According to GGA-PBE, the (0001) surface of alpha-Ga2O3 (space group R-3c) (9.1 Å film) has a conduction band minimum below the vacuum level of 4.23 eV. In the lab, Ga2O3 (C2/m) shows an electron affinity of 4 eV.
At the GGA-PBEsol level, a sheet of HfSnPt2S8 shows a conduction band minimum below the vacuum level of 5.22 eV.
According to r²SCAN+rVV10, a sheet of Sb₂Ge₃O₉ (space group P6₃/m, no. 176) (2 layers) has a conduction band minimum below the vacuum level of 2.00 eV.
At the GGA-PBE level, the (100) surface of HfTiO4 (space group Pmma) (7.8 Å film) shows a conduction band minimum below the vacuum level of 4.40 eV.
At the HSE06@PBE level, the (100) surface plane of silver selenide (space group Cmcm, no. 63) (6.8 Å film) shows a conduction band minimum below the vacuum level of 3.89 eV.
According to DFT-LDA, a sheet of tetragonal tin monoxide (4 layers) has a conduction band minimum below the vacuum level of 4.06 eV. Measurements on SnO (P4/nmm) find an electron affinity of 3.8 eV (printed film about 4 nm thick, UPS).
According to r²SCAN, a sheet of gamma-gallium selenide (1 layer) has a conduction band minimum below the vacuum level of 3.59 eV. In the lab, GaSe (phase not stated) shows an electron affinity of 3.35 eV.
At the DFT-LDA level, a sheet of SnSSe (space group C2/m, no. 12) (1 layer) shows a conduction band minimum below the vacuum level of 5.49 eV.
At the HSE06@PBE level, the (001) surface plane of silver diphosphide (space group P2₁/c, no. 14) (18.1 Å film) shows a conduction band minimum below the vacuum level of 4.88 eV.
At the HSE06@PBE level, a sheet of Bi₂InSbTe₃Se₃ (space group Cm, no. 8) (1 layer) (remark: doubtful) shows a conduction band minimum below the vacuum level of 4.44 eV.
At the PBE0@PBE level, the (100) surface of Tl2CdSnTe4 (space group I-42m) (13.0 Å film) shows a conduction band minimum below the vacuum level of 4.08 eV.
According to GGA-PBE, the (112̄0) surface plane of NaBeAs (space group P6₃/mmc, no. 194) (5.7 Å film) has a conduction band minimum below the vacuum level of 3.17 eV.
At the GGA-PBEsol level, a (010) film of ScIn2AlN4 (about 8 Å thick (on the ordered crystal's own axes), with Sb for the outermost N) shows a conduction band minimum below the vacuum level of 4.43 eV.
At the PBEsol+D3 level, the (112̄0) surface plane of Ga₃PAsSb (space group P3m1, no. 156) (4.1 Å film) shows a conduction band minimum below the vacuum level of 3.58 eV.
At the HSE06@PBE level, the (110) surface plane of chalcopyrite lithium indium telluride (space group I4̄2d, no. 122) (13.8 Å film) shows a conduction band minimum below the vacuum level of 3.76 eV.
According to HSE06@PBE, the (010) surface plane of PbSn₂O₃ (space group P2₁/m, no. 11) (7.9 Å film) has a conduction band minimum below the vacuum level of 3.29 eV.